Calculated properties

## RuOF adsorbed on the Ru (0001) facet
detailed balance with unit sticking on rev-vdW-DF2 results
remark: this method missed its lab check on binding energies
log10 of the desorption rate constant in s⁻¹ (200 °C): -34.5
log10 of the desorption rate constant in s⁻¹ (300 °C): -25.5
log10 of the desorption rate constant in s⁻¹ (400 °C): -19.1

## CH3Br adsorbed on the Mo (111) facet
detailed balance with unit sticking on r2SCAN+rVV10//rev-vdW-DF2 results
remark: the same calculation in rev-vdW-DF2 missed its lab check on binding energies
log10 of the desorption rate constant in s⁻¹ (200 °C): 5.9
log10 of the desorption rate constant in s⁻¹ (300 °C): 7.3
log10 of the desorption rate constant in s⁻¹ (400 °C): 8.3

## CH3NCH2–TiSi2(131) adsorption system (Strukturbericht C54 substrate, Si/Ti termination, Miller indices in the a < b < c setting)
detailed balance with unit sticking on RPBE//rev-vdW-DF2 results
remark: the same calculation in rev-vdW-DF2 missed its lab check on binding energies
log10 of the desorption rate constant in s⁻¹ (200 °C): 5.9
log10 of the desorption rate constant in s⁻¹ (300 °C): 8.0
log10 of the desorption rate constant in s⁻¹ (400 °C): 9.5

## SiH3OC(CH3)(CHC(CH3)(O)) adsorbed on Rh(211)
detailed balance with unit sticking on RPBE//rev-vdW-DF2 results
remark: the same calculation in rev-vdW-DF2 missed its lab check on binding energies; a lower, chelated state may have been missed
log10 of the desorption rate constant in s⁻¹ (200 °C): 12.0
log10 of the desorption rate constant in s⁻¹ (300 °C): 13.1
log10 of the desorption rate constant in s⁻¹ (400 °C): 13.9